Calculated properties

The vacancy–La complex (v(O)–La(Zr)) in monoclinic ZrO2 (charge -2, spin 1/2, on the O site with 3 Zr at a mean 2.09 Å, about C1 symmetry, nucleus: Zr with 7 O at 2.11 to 2.26 Å, 3.27 Å from the atom with the most spin) was studied in DD-PBE0 on HSE06 geometries (remark: hardly checked against measurements for such a metal; much of the isotropic part may be the PAW potential's error; the isotropic part is numerically unsure by about 3 MHz; the orbital term is left out, and may be large; the isotropic part lacks core polarization), where its isotropic hyperfine parameter a for zirconium-91 equals 24.4 MHz.
The Ta–Mg complex (Ta(Hf)–Mg(Hf)) in hafnium zirconium oxide (HfZrO4) (space group Pc) (polar orthorhombic phase, Hf and Zr in alternate (001) planes, charge -2, spin 1/2, about C1 symmetry, nucleus: Zr with 7 O at 2.04 to 2.27 Å, 3.41 Å from the atom with the most spin) was studied in r2SCAN on HSE06 geometries (remark: hardly checked against measurements for such a metal; the isotropic part is numerically unsure by about 3 MHz; the isotropic part lacks core polarization; in a test radical the isotropic part was over 25% off the all-electron value), where its isotropic hyperfine parameter a for zirconium-91 equals -6.71 MHz.